## free-standing HfO2 slab (parent phase: polar orthorhombic Pca21, orientation: (010), cation layers: 6), c as the polar axis, 2 O removed from each side per 26 Å² cell, 2 F added for every O removed
HSE06 on r2SCAN+rVV10 geometries results
remark: not checked against measurements; the k-mesh can miss a band edge
average ionization potential of the two surfaces: 8.34 eV
mean of the top- and bottom-surface EAs: 2.41 eV
computed energy gap (counting any surface states): 5.92 eV

## fluorinated α-Al2O3(0001) with 15.3 F/nm², reaction Al(Me2amd)2* + F* + H(Me2amd)(g) → Al(Me2amd)3* + HF(g) (Me2amd = N,N'-dimethylacetamidinate) at a top Al atom (originally bonded to 3 O and 3 F), 1.37 nm² surface cell
rev-vdW-DF2//r2SCAN+rVV10 results
remark: not checked against measurements; a state may be metastable
ligand-uptake reaction energy: 1.83 eV

## In-Ga-Zn oxide (amorphous, 1:2:1 metal atomic ratio), Zn atom (bonded to 4 O; 3.97 Å from the defect) at an O vacancy holding two H (charge 0; as two H on metals; the missing O was bonded to 1 In, 2 Ga and 1 Zn; nearest metals Ga at 1.8 Å, Ga at 2.1 Å, In at 2.1 Å, Zn at 2.6 Å and Zn at 3.6 Å)
DFT (r2SCAN) results
remark: not checked against measurements; a learned potential made the glass; with the core hole its sign may differ
initial-state Zn 1s core-level binding energy shift relative to the Zn average in the defect-free film: -0.41 eV
initial-state ΔBE(Zn 1s) vs. the same atom without the defect: -0.08 eV

## TiSi2 (titanium disilicide) in Fddd, no. 70, Ge_{Ti}, rich conditions defined by equilibrium with the elemental solids or by vacancy formation energies falling to zero, other intermetallic or compound phases disregarded
RPBE on r2SCAN geometries results
remark: not checked against measurements
solution energy of Ge under Ti-rich conditions, relative to bulk Ge: 4.49 eV
solution energy of Ge under Si-rich conditions, relative to bulk Ge: 2.95 eV

## TiF4 adsorbed on bare Mo(110), coverage 0.89 per nm², intact
rev-vdW-DF2 results
min. d(Ti–Mo), adsorbate Ti to surface Mo: 2.65 Å

## Al2O3 on GaN(0001), mean line of the regular N atoms inside the GaN in a stack
r2SCAN ΔSCF on HSE06 geometries results
remark: one small model of the interface; the glass has partly ordered
binding energy Eb of nitrogen 1s electrons from the top of the GaN valence band, anchored to one experimental line: 395.74 eV

## gas-phase ion-pair formation e⁻ + MoO2EtCl → MoO2Et⁺ + Cl⁻ + e⁻
ωB97M-V//ωB97X-D3(BJ) results
remark: not checked against measurements
minimum energy thermochemically required for the reaction at 0 K: 8.90 eV

## dissociation of adsorbed NHNH into 2 adsorbed NH on Ru(10-11)
RPBE//rev-vdW-DF2 results
activation energy from the adsorbed reactant: 0.61 eV
ETS relative to the gas-phase reactant: -1.78 eV

## outward hopping of O atoms at the Al-terminated (001) facet of θ-CuAl2, areal density 1.4 O atoms/nm², from the strongest binding site no more than 2.15 Å below the surface to the strongest one on it
RPBE on rescaled rev-vdW-DF2 geometries results
remark: not checked against measurements
overall ΔE‡ (no ZPE correction): 0.91 eV

## the aqueous equilibrium [MoO2(OH)2(H2O)] + H4SiO4 ⇌ [MoO2(H3SiO4)(OH)(H2O)2], ligand, in any protonation state: silicate
PBE0-D3(BJ)/SMD//B3LYP-D4 with 12 explicit outer waters results
remark: not checked against measurements, and ωB97M-V/SMD's mean absolute error on binding constants is 1.8 log units
decadic logarithm of Keq at 25 °C: 1.4

## In-Ga-Zn oxide (amorphous, 4:2:3 metal atomic ratio), Zn atom (bonded to 5 O; to 4 O without the defect; 3.79 Å from the defect) at an O vacancy holding one H (charge -1; as H on metal; the missing O was bonded to 1 In, 1 Ga and 1 Zn; nearest metals Zn at 1.8 Å, In at 1.8 Å, In at 2.8 Å, In at 2.9 Å and Ga at 3.1 Å)
DFT (r2SCAN) results
remark: such values missed their lab check; a learned potential made the glass; metals trap two of the electrons, and in HSE06 such forms are almost never as stable as charge +1
C_Q(⁶⁷Zn): 13.8 MHz
asymmetry ηQ of the quadrupole coupling tensor: 0.35

## (100) crystal face of the δ form of ZnCl2, reaction Zn(NMe2)* + Cl* + HNMe2(g) → Zn(NMe2)2* + HCl(g) at a top Zn atom (originally bonded to 4 Cl), 1.82 nm² surface cell
HSE06-D3(BJ)//r2SCAN+rVV10 results
remark: not checked against measurements
ligand-uptake reaction energy: 0.93 eV

## the gas-phase dissociative ionization e⁻ + IF5 → IF4 + F⁺ + 2 e⁻
CCSD(T)//ωB97X-D3(BJ) results
remark: not checked against measurements
minimum energy thermochemically required for the reaction at 0 K: 21.30 eV

## inward diffusion of H at the ferromagnetic Co(0001) surface, hydrogen at 2.1 atoms per nm², moving from its lowest energy minimum at depths up to 2.15 Å to its lowest at depths of 2.15 to 4.3 Å
rev-vdW-DF2 results
overall ΔE‡ (no ZPE correction): 0.50 eV
zero-point vibrational energy (ZPVE) correction to the barrier height: 0.04 eV
frequency factor at 300 °C: 9e+12 s⁻¹

## gas-phase dissociative ionization e⁻ + GeCp(OH) → Ge(OH) + Cp⁺ + 2 e⁻
ωB97M-V//ωB97X-D3(BJ) results
remark: not checked against measurements
minimum energy thermochemically required for the reaction at 0 K: 11.09 eV

## Ti substitution for Mo at the (112)[1-10] symmetric tilt GB in C11b-type MoSi2, area per solute atom of 0.82 nm²
RPBE results
remark: not checked against measurements
ΔW_sep per solute atom (Rice-Wang), solute at the most stable site of either fracture surface, negative for embrittlement: 0.11 eV